At the DD-PBE0 on HSE06 geometries level, the Sr-Y pair (Sr_Hf–Y_Hf) in ferroelectric orthorhombic HfO2 (charge 0, spin 1/2, about C1 symmetry, nucleus: Hf with 7 O at 2.06 to 2.27 Å, 2.1 Å from the atom with the most spin) (remark: a lower, rearranged state exists; the electron may be partly the host's own; the isotropic part lacks core polarization) shows an A_iso(¹⁷⁷Hf) of -18.7 MHz and a dipolar ¹⁷⁷Hf hyperfine coupling constant T (A∥ = a_iso + 2T) of -0.66 MHz.